Calculated properties

According to DFT-HSE06, K3Li2Be6F17 (space group R-3) has a theoretical minimum direct energy gap of 8.50 eV.

According to DFT-HSE06, mercury gallium telluride (HgGa$_2$Te$_4$) (space group C2/m, No. 12) has a theoretical minimum direct energy gap of 0.99 eV.

According to DFT-HSE06, RbSbO3 (space group Pn-3) has a theoretical minimum direct energy gap of 3.73 eV.

According to DFT-HSE06, K$_2$AgBiCl$_6$ (space group Fm$\bar{3}$m, No. 225) has a theoretical minimum direct energy gap of 3.83 eV.

At the DFT-HSE06 level, AgAsSeS (space group Cc, No. 9) shows a theoretical minimum direct energy gap of 1.26 eV.

At the DFT-r2SCAN level, 4H-germanium shows a theoretical minimum direct energy gap of 0.27 eV.

According to HSEsol, NaTlTe$_2$ (space group I4/mcm, No. 140) has a theoretical minimum direct energy gap of 0.51 eV, a mass density of 6.54 g/cm^3 and a decomposition energy (negative if stable) of 23 meV per atom.

According to DFT-HSE06, Sr$_2$Ge$_3$O$_8$ (space group C2/m, No. 12) has a theoretical minimum direct energy gap of 5.03 eV and a mass density of 5.29 g/cm^3.

At the DFT-HSE06 level, Sr$_4$SiI$_4$ (space group C2/m, No. 12) shows a theoretical minimum direct energy gap of 0.81 eV.

According to DFT-HSE06, Sr3BiO3I3 (space group P21/m) has a theoretical minimum direct energy gap of 4.97 eV.

According to DFT-PBE, YAlB$_2$O$_6$ (space group C2/c, No. 15) has a theoretical minimum direct energy gap of 5.92 eV.

At the DFT-r2SCAN level, ThTi2N4 (space group P21/m) shows a theoretical minimum direct energy gap of 1.13 eV.

At the r2SCAN+U level, V$_2$O$_3$F (space group Cmcm, No. 63) shows a theoretical minimum direct energy gap of 1.31 eV.

According to DFT-HSE06, tetragonal copper zinc titanium telluride (Cu₂ZnTiTe₄) (space group I4̄2m) has a theoretical minimum direct energy gap of 1.31 eV.

Experimentally, MnF3 (C2/c) has a density of 3.701 g/cm³ (monoclinic, VF3 type, powder, 291 K, X-ray diffraction). According to DFT-HSE06, MnF3 (space group C2/c) has a theoretical minimum direct energy gap of 2.39 eV and a mass density of 3.42 g/cm^3.

At the r2SCAN0 level, lithium magnesium orthophosphate (LiMgPO$_4$) (space group Pnma, No. 62) shows a theoretical minimum direct energy gap of 8.98 eV, a mass density of 3.06 g/cm^3 and a decomposition energy (negative if stable) of -17 meV per atom.